Calculated properties

Calculations on Sn₂GeSi₃N₈ (Pm, monoclinic) with DFT-LDA yield a formation energy per atom of -0.7 eV atom⁻¹. Calculations on Si₈GeCSn₆ (Cm, monoclinic) with LAK (remark: doubtful: it includes the strain energy of another functional's geometry) yield a formation energy per atom of 0.4 eV atom⁻¹. With r²SCAN, we obtain for orthorhombic FeTe₂ a formation energy per atom of -0.1 eV atom⁻¹. Experimentally, FeTe2 (Pnnm) has a formation enthalpy of -17.2 kcal/mol (298 K). Calculations on LuLaTe₆ (Amm2, orthorhombic) with PBE+D3(BJ) yield a formation energy per atom of -1.0 eV atom⁻¹.